First-principles data

With ωB97M-V//ωB97X-D3(BJ), we obtain for gaseous RhMeCl2 (name: dichloro(methyl)rhodium) (remark: a ground state's spin is unsure) a ground-state spin multiplicity of 3. With ωB97M-V//ωB97X-D3(BJ), we obtain for gaseous Si(NH2)(NMe2)2⁺ (cation of: amidobis(dimethylamido)silicon) a ground-state spin multiplicity of 1. With ωB97M-V//ωB97X-D3(BJ), we obtain for gaseous AlMe(tBu)⁻ (anion of: (tert-butyl)(methyl)aluminium) a ground-state spin multiplicity of 1. Calculations on gaseous HfCpH (name: (cyclopentadienyl)hydridohafnium) with ωB97M-V//ωB97X-D3(BJ) (remark: a ground state's spin is unsure; spin-contaminated; a structure keeps a stray imaginary mode) yield a ground-state spin multiplicity of 1. Calculations on gaseous IrHBr2 with ωB97M-V//PBE0-D3(BJ) yield a ground-state spin multiplicity of 3. Calculations on gaseous FeF2(CO)2⁻ (anion of: dicarbonyldifluoroiron) with ωB97M-V//ωB97X-D3(BJ) (remark: a ground state's spin is unsure; spin-contaminated) yield a ground-state spin multiplicity of 4. Calculations on gaseous BClBr⁻ (anion of: bromochloroboron) with ωB97M-V//ωB97X-D3(BJ) yield a ground-state spin multiplicity of 1. Calculations on gaseous TaF3 with ωB97M-V//PBE0-D3(BJ) yield a ground-state spin multiplicity of 1. With ωB97M-V//ωB97X-D3(BJ), we obtain for gaseous CHI2⁺ (cation of: diiodomethyl radical) a ground-state spin multiplicity of 1. Calculations on gaseous AsHI⁺ (cation of: hydridoiodoarsenic) with ωB97M-V//ωB97X-D3(BJ) yield a ground-state spin multiplicity of 1. Calculations on gaseous Rh(EtCp)2 (name: bis(ethylcyclopentadienyl)rhodium) with ωB97M-V//ωB97X-D3(BJ) yield a ground-state spin multiplicity of 2. Calculations on gaseous IrCp(CO)(NMe3) with ωB97M-V//PBE0-D3(BJ) yield a ground-state spin multiplicity of 1. With ωB97M-V//ωB97X-D3(BJ), we obtain for gaseous Si(NH2)2 (name: diamidosilicon) a ground-state spin multiplicity of 1. Calculations on gaseous GaH(NMe3) (name: hydrido(trimethylamine)gallium) with ωB97M-V//ωB97X-D3(BJ) yield a ground-state spin multiplicity of 1. With ωB97M-V//ωB97X-D3(BJ), we obtain for gaseous HfBr3⁺ (cation of: hafnium tribromide) a ground-state spin multiplicity of 1. With ωB97M-V//ωB97X-D3(BJ), we obtain for gaseous SrF⁻ (anion of: strontium monofluoride) a ground-state spin multiplicity of 1. With ωB97M-V//ωB97X-D3(BJ), we obtain for gaseous IrClBr (name: bromochloroiridium) a ground-state spin multiplicity of 4. With ωB97M-V//ωB97X-D3(BJ), we obtain for gaseous VCl3(NHMe)⁻ (anion of: trichloro(methylamido)vanadium) a ground-state spin multiplicity of 3. With ωB97M-V//PBE0-D3(BJ), we obtain for gaseous Cr(PF3)5 a ground-state spin multiplicity of 1. Calculations on gaseous Ir(C2H4)⁺ (cation of: (ethylene)iridium) with ωB97M-V//ωB97X-D3(BJ) yield a ground-state spin multiplicity of 3. With ωB97M-V//PBE0-D3(BJ), we obtain for gaseous WF a ground-state spin multiplicity of 6. Calculations on gaseous LuO⁻ (anion of: lutetium monoxide) with ωB97M-V//ωB97X-D3(BJ) yield a ground-state spin multiplicity of 1. With ωB97M-V//ωB97X-D3(BJ), we obtain for gaseous Ti(NMe2)(OH) (name: (dimethylamido)(hydroxo)titanium) a ground-state spin multiplicity of 3. With ωB97M-V//ωB97X-D3(BJ), we obtain for gaseous Co(O)H2⁺ (rearranged, cation of: dihydridooxocobalt) a ground-state spin multiplicity of 3.